Calculated properties

B2 TiCu, CsCl-type before relaxation | rSCAN (remark: doubtful: it includes the strain energy of another functional's geometry) | energy relative to the P-6m2 phase: -163.0 meV atom⁻¹
intermetallic NiCu in No. 221 | SevenNet-l3i5 (machine-learned potential) | energy relative to the P-6m2 phase: 34.65 meV atom⁻¹
4H-SiC in No. 186, relaxed from P63mc polymorph 1 | r²SCAN (remark: doubtful: it includes the strain energy of another functional's geometry) | energy relative to the P-6m2 phase: -2095 meV atom⁻¹
InGaN<sub>2</sub> (indium gallium nitride) in No. 33 | GGA-PBE | energy relative to the P-6m2 phase: -294.7 meV atom⁻¹
MoNbN<sub>2</sub> (molybdenum niobium nitride) in No. 141 | r²SCAN (remark: doubtful: it includes the strain energy of another functional's geometry) | energy relative to the P-6m2 phase: 121.5 meV atom⁻¹
intermetallic TiTa in No. 65 | PET-MAD-S 1.6 (machine-learned potential) (remark: doubtful: it relaxed to a cell whose proportions differ from the given one's by over 8%) | energy relative to the P-6m2 phase: -59.95 meV atom⁻¹
intermetallic NiFe in No. 166 | GGA-PBE (remark: doubtful: it includes the strain energy of another functional's geometry) | energy relative to the P-6m2 phase: -2.72 meV atom⁻¹
γ-InSe in R3m | WC (remark: doubtful: it includes the strain energy of another functional's geometry) | energy relative to the P-6m2 phase: -0.55 meV atom⁻¹